DFT results

We ran DFT-r2SCAN on an O atom (bonded to 3 In and 1 Ga; 3.53 Å from the defect) at interstitial H (charge -1; as a hydroxyl; nearest metals Ga at 2.5 Å, In at 2.6 Å, In at 2.7 Å, Ga at 2.8 Å and In at 3.5 Å) in amorphous In-Ga-O with In:Ga = 2:1 (remark: not checked against measurements; a learned potential made the glass; it may ionize in a larger cell; metals trap two of the electrons, and in HSE06 such forms are almost never as stable as charge +1; without the cell's charged background, about 0.2 eV higher per unit of positive charge; with the core hole its sign may differ) and found that its initial-state contribution to the O 1s binding energy shift from the average over O atoms in the defect-free film is 0.34 eV and its initial-state chemical shift of the O 1s XPS binding energy from the same atom's defect-free value is 0.14 eV.